First-principles data

r2SCAN meta-GGA gives ruthenium aluminide (space group Pm-3m) (under uniaxial tension along [211], all other stress components relaxed) (remark: run without spin, though a magnetic state lies lower at the highest stress) a lowest phonon frequency at 10% tensile strain (small-supercell wavevectors, translational modes excluded, negative if imaginary) of 2.20 THz and a lowest phonon frequency at 12.5% tensile strain (small-supercell wavevectors, translational modes excluded, negative if imaginary) of 1.36 THz.
CCSD(T)//ωB97X-D3(BJ) gives the gas-phase dissociative electron attachment e⁻ + SnMeI → SnMe + I⁻ (remark: not checked against measurements) a thermodynamic threshold energy at 0 K of -0.19 eV.
PBE0-D3(BJ)/SMD//B3LYP-D4 with 12 explicit outer waters gives the dissociation of aqueous [MoO2(OH)2(H2O)] into [MoO3(OH)]⁻, H⁺ and H2O (remark: the same calculation in ωB97M-V/SMD missed its lab check; the method's mean absolute error on like measurements is 2.2 log units) a −log Ka at 25 °C of -3.6.
DFT-LDA predicts that wurtzite GaN with La on 8.33% of the cation sites ((0001) film at -3% biaxial strain, one quasi-random Ga44La4N48 cell) (remark: not checked against measurements) has a √(C33^D/ρ) of 7.65 km s⁻¹.
rev-vdW-DF2 gives a Ti(C2H4)(CH3)Cl2 adsorbate on γ-phase TiAl(110) with Al termination (remark: this method missed its lab check) an E_form using solid Ti and CH4, HCl and H2 gases as references of -1.93 eV.
r2SCAN meta-GGA gives B at a vacancy trap on the Co sublattice of cobalt aluminide (space group Pm-3m) (B coordination: 8 Al + 6 Co) (remark: run without spin, though r2SCAN would give the crystal moments) a lowest of the three local vibrational mode energies of B (host atoms fixed) of 33 meV, a second-lowest of the three local vibrational mode energies of B (host atoms fixed) of 33 meV and a ħω_max of the three B modes (fixed host) of 33 meV.
scalar-relativistic r2SCAN predicts that an isolated neutral Si–Pd atom pair (vs. Ecm, classical scattering on the repulsive part of V(r), lowest state found) (remark: not checked against measurements) has a σm at 100 eV of 3.59 Å², a σm at 300 eV of 2.27 Å², a σm at 1000 eV of 1.15 Å² and a σm at 3000 eV of 0.553 Å².
PBE0-D3(BJ)/SMD//B3LYP-D4 gives the breaking of the Ge-Si bond in a cluster model of SiGe, GeH2(OH)-SiH3, on reaction with HF in the aqueous phase (direct mechanism with no adduct intermediate, 3 additional explicit waters, etchant concentration 1 mol/L) (remark: this method missed its lab check; the change with temperature is unreliable; ωB97M-V's barriers for Ge and SiGe are far above those from measured etch rates) a per-bond log10 TST rate (rate in s⁻¹) for 1 M etchant at T = 80 °C of -10.0.
B3LYP-D4/C-PCM with no outer waters predicts that [Pd(C3H2O4)(H2O)2] in aqueous solution (square planar, singlet, ligand bound by 2 carboxyl O; ligand, in any protonation state: malonate) has a highest harmonic frequency of 3783 cm⁻¹.
r2SCAN with HSE06 band edges predicts that a Co atom occupying an Al lattice site (Co_Al) in alpha-aluminum oxide (remark: a further charge may be stable; this method missed its lab check) has a minimum stable charge q_min of -2 e.
PBEsol on HSE06 geometries predicts that interstitial Ta in β-Si3N4 (space group P63/m) (charge 0, spin 1/2, about S6 symmetry, nucleus: Si with 4 N at 1.73 to 1.74 Å, 5.76 Å from the atom with the most spin, mean of 6 alike) has a local spin population from Voronoi analysis of 0.000 electrons.
harmonic transition-state theory on r2SCAN+rVV10//rev-vdW-DF2 gives Ni–NO bond cleavage in adsorbed Ni(NO), giving Ni* + NO*, on Ni/Si-terminated NiSi(111) (remark: the same calculation in rev-vdW-DF2 missed its lab check on barriers; the surface itself rearranges) a log10 of the rate constant of the forward reaction in s⁻¹ at 200 °C of 7.2, a log10 of the rate constant of the forward reaction in s⁻¹ at 300 °C of 7.8, a log10 of the rate constant of the forward reaction in s⁻¹ at 400 °C of 8.3 and a log10 of the backward rate constant in site⁻¹ s⁻¹ at 300 °C and unit coverages of 1.6.
r2SCAN ΔSCF gives a metal with a share of the trapped electrons at an O vacancy holding one H (charge -1; with two electrons trapped on metals) in amorphous In-Ga-Zn oxide (In:Ga:Zn = 5:1:6) (remark: not checked against measurements; a learned potential made the glass; without the cell's charged background, about 0.2 eV higher per unit of positive charge; most sites may ionize in a larger cell; some sites aren't minima in HSE06; some sites include a lasting rearrangement of the glass; most sites are probably less stable than at charge +1) an avg. ΔBE(In 3d) (14 In sites, vs. mean In BE of the defect-free film) of -0.35 eV, a minimum In 3d core-level shift (CLS) across 14 In sites, referenced to the mean In binding energy in the defect-free film of -0.71 eV, an In 3d core-level binding energy shift relative to the In average in the defect-free film (maximum over 14 sites where the atom is In) of -0.05 eV, a mean In 3d core-level binding-energy shift over the 4 sites bonded to 3 O (relative to the In mean in the defect-free film) of -0.27 eV, an In 3d core-level binding energy shift relative to the In average in the defect-free film, averaged over the 4 sites bonded to 3 O and 1 H of -0.36 eV and a mean In 3d core-level binding-energy shift over the 5 sites bonded to 4 O (relative to the In mean in the defect-free film) of -0.36 eV.
PBEsol + Boltzmann transport with a constant relaxation time predicts that Chevrel-phase YMo6S8 (DFT-r2SCAN optimised crystal structure) (remark: the same calculation in r2SCAN missed its lab check on Hall coefficients for a constant mean free path; so anisotropic that a polycrystal's value can lie far from the mean) has an ordinary low-field Hall coefficient RH for B ∥ a at 295 K (negative for electrons) of 12.5 ×10⁻¹⁰ m³/C, an ordinary Hall coefficient R0 in the low-field limit (T = 295 K, H ∥ c, negative for electrons) of 57.3 ×10⁻¹⁰ m³/C and an ordinary Hall effect (OHE) coefficient averaged over orientations at 295 K (weak field, negative for electrons) of 27.4 ×10⁻¹⁰ m³/C.
HISS + one-dimensional multiphonon theory with HSE06 coupling gives F on O's site next to a vacancy of O in monoclinic HfO2 (space group P21/c) (on the O site with 4 Hf neighbours at a mean 2.20 Å and the O site with 3 Hf neighbours at a mean 2.08 Å, net spin 1 μB at charge +2 and 0 μB at charge +1, in a metastable form at charge +2) (remark: the pair isn't bound at some charges; other routes probably dominate; such values missed their lab check badly, and real capture can be far faster) a direct multiphonon-emission cross section for conduction-band electron capture at 300 K, q = +2 of 6.1e-19 cm².
HSE06 (relaxed in HSE06) predicts that O_i in a-In-Zn-O (In:Zn = 1:3) (remark: a learned potential made the glass; not checked against measurements, and a related check on crystals missed) has a transition energy E(0/-2), standard deviation over sites of 0.15 eV, a transition energy E(0/-1), standard deviation over sites of 0.32 eV, a transition energy E(-1/-2), standard deviation over sites of 0.25 eV, a standard deviation σ of the site-resolved (0/-2) charge-state transition levels referenced to the valence-band maximum of 0.18 eV, a standard deviation σ of the site-resolved (0/-1) charge-state transition levels referenced to the valence-band maximum of 0.35 eV and a standard deviation σ of the site-resolved (-1/-2) charge-state transition levels referenced to the valence-band maximum of 0.24 eV.
r2SCAN+rVV10 gives the reaction C4H9S* + H2O → BuSH + OH* at a full inhibitor layer of butanethiol (bound by BuSH + OH* → C4H9S* + H2O; 3.0 per nm²) on monoclinic ZrO2(-111), hydroxylated (4.5 bridging OH per nm²) (1.33 nm² periodic slab model) a Bader charge on the reacting S atom in the transition state of -0.46 e, a Bader charge on the reacting O atom in the transition state of -1.24 e and a Bader charge on the reacting H atom in the transition state of 0.39 e.
r2SCAN meta-GGA predicts that gallium nitride (space group P6_3mc) (wurtzite phase, under pure shear stress on the (0001) plane in the [1-100] direction) has a separation of the gallium–nitrogen neighbours most extended by the load when sheared to 17.5% strain of 1.982 angstrom, a separation of the gallium–nitrogen neighbours most extended by the load when sheared to 21% strain of 1.997 angstrom, a separation of the gallium–nitrogen neighbours most extended by the load when sheared to 24.5% strain of 2.015 angstrom, a separation of the gallium–nitrogen neighbours most extended by the load when sheared to 28% strain of 2.034 angstrom, a separation of the gallium–nitrogen neighbours most extended by the load when sheared to 31.5% strain of 2.064 angstrom and a separation of the gallium–nitrogen neighbours most extended by the load when sheared to 33.3% strain of 2.090 angstrom.
ωB97X-D3(BJ) predicts that gaseous SnMe2(OH)2 (name: dihydroxodimethyltin) has a Sn–C distance (center to ligand) of 2.113 angstrom, a Sn–O distance (center to ligand) of 1.971 angstrom, a ∠C–Sn–C of 121 deg, a minimum C-Sn-O angle of 103 deg, a maximum C–Sn–O valence angle of 111 deg and a ∠O–Sn–O of 106 deg.
r2SCAN meta-GGA gives an O atom (bonded to 1 Ga and 2 Zn; 2.84 Å from the defect) at interstitial H (charge -1; as H on metal; nearest metals Ga at 1.6 Å, Zn at 2.0 Å, Zn at 2.8 Å, Zn at 2.9 Å and Zn at 3.1 Å) in amorphous Ga-Zn oxide (Ga:Zn = 1:5) (remark: not checked against measurements; a learned potential made the glass; usually not the lowest form at this charge; includes a lasting rearrangement of the glass; without the cell's charged background, about 0.2 eV higher per unit of positive charge; with the core hole its sign may differ) an initial-state oxygen 1s core-electron binding energy minus its mean value in the film without defects of -0.28 eV and an O 1s BE shift (initial state only, same atom, defective minus pristine) of -0.31 eV.
DFT (PBEsol) predicts that antipolar orthorhombic (Pbca) ZrO2 with Bi on 18.8% of the cation sites and compensating vacancies on 4.69% of the O sites (stress-free, one quasi-random Zr26Bi6O61 cell) (remark: not checked against measurements) has a minimum pseudocubic lattice parameter of 5.072 angstrom, a second-longest pseudocubic lattice parameter of 5.166 angstrom and a maximum pseudocubic lattice parameter of 5.329 angstrom.
DFT (PBEsol) predicts that zinc blende AlN with Sc on 20.8% of the cation sites (stress-free, one quasi-random Al38Sc10N48 cell) has a unit-cell parameter a of 4.474 angstrom.
optB88-vdW//rev-vdW-DF2 gives SiCl2CH2CHCH2(ads) → CH2CHCH2(ads) + SiCl2(ads) on δ-Ni2Si(100) with Ni termination, axes b < a < c (remark: not checked against measurements) a reaction energy with each species adsorbed separately of 0.40 eV.
harmonic transition-state theory on optB88-vdW//rev-vdW-DF2 predicts that the reaction Ir(acac)3* → Ir(acac)2* + acac* on Si-terminated IrSi(011) (axes b < a < c) (acac: acetylacetonate) (remark: the same calculation in rev-vdW-DF2 missed its lab check on barriers; DFT didn't follow the whole path) has a log10 of the rate constant of the forward reaction in s⁻¹ at 200 °C of 0.0, a log10 of the rate constant of the forward reaction in s⁻¹ at 300 °C of 2.2, a log10 of the rate constant of the forward reaction in s⁻¹ at 400 °C of 3.9, a log10 of the backward rate constant in site⁻¹ s⁻¹ at 300 °C and unit coverages of -26.2 and a log10 of the reactive sticking probability at 300 °C of -0.9.
RPBE on rescaled r2SCAN geometries gives a free-standing 0.84 nm thick (10-10) film of MoP (space group P-6m2) (6 atomic layers, unlike faces with the top one P-terminated, with 9.7 H atoms/nm² adsorbed in an ordered layer on the top face, 300 K, current along [1-210]) (remark: not checked against measurements) a Sharvin conductance per width GSh/W at a Fermi-level offset of -0.2 eV of 5.92 G₀/nm, a Sharvin conductance per width GSh/W at a Fermi-level offset of -0.1 eV of 6.12 G₀/nm, a Sharvin conductance per width GSh/W at a Fermi-level offset of +0.1 eV of 7.87 G₀/nm and a Sharvin conductance per width GSh/W at a Fermi-level offset of +0.2 eV of 6.82 G₀/nm.
DD-RSH-CAM gives Zr on Al's site in zinc-blende AlP (space group F-43m) a shortest Zr–P separation, defect charge +1 of 2.49 angstrom and a magnitude of the Zr displacement from its lattice site for defect charge +1 of 0.12 angstrom.
HSE06 hybrid DFT predicts that O vacancy with added N near the amorphous Al2O3/amorphous In3GaZn2O8 interface (0.6 Å into the a-In3GaZn2O8 from interface 2) (remark: one site in one model) has a net magnetic moment (spin only) in charge state +3 of 2 μ_B, a nearest-neighbour distance of the N atom (N–O), q = +3 of 1.219 angstrom, a Q(N) from IAO analysis, charge state +3 of -0.18 e and a maximum Hirshfeld spin moment on a single atom (N), charge state +3 of 0.96 μ_B.
ωB97M-V//PBE0-D3(BJ) predicts that the gas-phase reaction MoF3Cl2 → MoF2Cl2 + F has a bond dissociation energy at 298 K (as an enthalpy) of 351.0 kJ mol⁻¹, a free energy change ΔG for the reaction at 298 K, 1 bar of 308 kJ mol⁻¹, a free energy change ΔG for the reaction at 500 K, 1 bar of 279 kJ mol⁻¹ and a free energy change ΔG for the reaction at 700 K, 1 bar of 250 kJ mol⁻¹.
ωB97M-V//ωB97X-D3(BJ) gives gaseous SbOBr2 (name: dibromooxoantimony) (remark: not a one-electron transition, so may not be a spectrum's first strong band) an O 2p AO contribution to the ionized MO (vertical ionization) of 91 %, a Br 4p AO contribution to the ionized MO (vertical ionization) of 7 % and an rms radius of the hole orbital for vertical ionization of 1.2 angstrom.
DFT (PBEsol) gives a cluster of 2 Rh atoms on adsorbate-free tetragonal W2N(001) isostructural with β-Mo2N (putative global minimum, including any reaction with the surface) (remark: it reacts with the surface, and a lower structure may well be missing; the surface is metastable, as it has a lower form) a shortest Rh-Rh internuclear distance in the cluster of 2.62 angstrom, a shortest distance to a surface N atom of 1.97 angstrom, a cluster charge by Bader (QTAIM) partitioning of -0.97 e, a cluster-projected net spin moment, Hirshfeld scheme of 0.0 μ_B and an E_adh (vs. isolated cluster at its as-adsorbed geometry, positive if bound) of 10.88 eV.
r2SCAN meta-GGA predicts that an In atom (bonded to 6 O at 2.03 to 2.36 Å) in glassy In2O3 (melt-quench model no. 1, without defects) (remark: such values missed their lab check, which had only other elements; a learned potential made the glass) has a C_Q (e²qQ/h) of ¹¹⁵In of -278 MHz and an EFG asymmetry parameter η of 0.64.
r2SCAN on r2SCAN+rVV10 geometries predicts that a C atom (in a molecule with no bond to the surface; bonded to 3 H and Si; one of 2 alike) of intact adsorbed SiMe2(NMe2)2 on a-SiO2 (4.1 OH/nm²) (0.69 nm⁻² coverage) (remark: one small patch, and a learned potential made the glass; the surface is metastable, as it has a lower form) has a C Bader charge (ground state) of -0.74 e, a Bader charge on core-ionised C, counting the hole's positive charge of -1.38 e, an adsorbate Bader electron gain in the core-hole state (overstates charge transfer) of 0.05 and a range of initial-state C 1s core-level shifts among like atoms (max − min) of 0.09 eV.